BH2F(a) → BHF(a) + H(a) on the Rh(100) facet by r²SCAN+rVV10//rev-vdW-DF2 (remark: not checked against measurements) -> ΔEr (each adsorbed species calculated separately) -1.68 eV
Ni2Si (Pnma), chromium dopant on a silicon site by optB86b-vdW on r²SCAN geometries (remark: not checked against measurements) -> defect formation energy of dissolved Cr, chemical potentials fixed by bulk Cr and bulk Si 2.13 eV
amorphous oxide of Ga and Zn in the atomic ratio 2:1, O atom (bonded to 2 Ga and 1 Zn; 2.49 Å from the defect) at interstitial H (charge -1; as H on metal; nearest metals Ga at 1.6 Å, Zn at 2.1 Å, Zn at 2.8 Å, Ga at 2.9 Å and Zn at 3.5 Å) by r2SCAN (remark: such values missed their lab check; a learned potential made the glass; usually not the lowest form at this charge; includes a lasting rearrangement of the glass) -> nuclear quadrupole coupling constant C_Q of ¹⁷O 5.19 MHz, quadrupolar asymmetry 0.65
HfS2 (P-3m1) with N on 1.04% of the S sites (3.1×10²⁰ cm⁻³), bulk layered crystal, periodic array of neutral dopants, at the undoped r2SCAN+rVV10 lattice, no spin-orbit coupling by LAK on r²SCAN+rVV10 geometries (remark: not checked against measurements) -> M_rms·V_cell for dopant scattering of holes (q = 0.50 Å⁻¹, states 0.02 eV from Ev) 21 eV Å³
alpha-cristobalite SiO2 (101) surface carrying 4.9 × 10¹⁴ single silanols/cm², band of the antisymmetric deformation of CH3 bonded to two Al (2 modes per cell) at the reacting site after the step O-SiMe3* + Al2Me6 → O-Al2Me5* + SiMe4 (earlier: SiMe3(NMe2) binds at O-H and loses NMe2 as HNMe2), 1.6 nm² cell by PBEsol (remark: not checked against measurements; the product may have lower forms; rough, from few k-points) -> integrated IR absorption intensity per cell, summed over both in-plane polarisations 1.8 km/mol
a-InGaZnO4 terminated by OH at an areal density of 6.9 nm⁻², band of the wag of SiH2 bonded to two O (mixed with the antisymmetric Si-O stretch of O bonded to Ga and Si; one mode per cell) at the reacting site after the step O-H* + O-SiH2(NEt2)* → (O)2SiH2* + HNEt2 (earlier: SiH2(NEt2)2 binds at O-H and loses NEt2 as HNEt2), 1.2 nm² cell by rev-vdW-DF2 (remark: not checked against measurements; one small patch, and a learned potential made the glass; the product may have lower forms) -> infrared intensity per cell for polarization perpendicular to the surface 0.1 km/mol
SiClF3* → SiClF2* + F* on the Mo/Si-terminated (110) surface of tetragonal MoSi2 by RPBE//rev-vdW-DF2 (remark: DFT didn't follow the whole path; the reactant is unbound in this method, so this means little) -> activation energy from the adsorbed reactant 0.80 eV
thermal ALD of CuAl on Al/Cu-terminated η2-CuAl(001) (axes b < c < a) from Cu(hfac)(cod), then AlCl3, then H2, doses: 10 Pa for 2 s then 100 Pa for 10 s then 100 Pa for 10 s, with 5 s purges, cod: 1,5-cyclooctadiene, hfac: hexafluoroacetylacetonate by a mean-field microkinetic model on optB88-vdW//rev-vdW-DF2 (worse than guessing on published processes) (remark: this model missed its lab check; the precursor already loosens a ligand as it lands; the model has no sink for the precursor's carbon, so any that stays limits growth; saturation is unsure, as dense layers rebuild the surface; no growth of CuAl, with solid Al2O3 favoured; that may be false, as this functional puts deposition too far uphill) -> net areal density of Al atoms added per cycle at 100 °C 0.00 atoms/nm², net areal density of Cu atoms added per cycle at 100 °C 0.00 atoms/nm²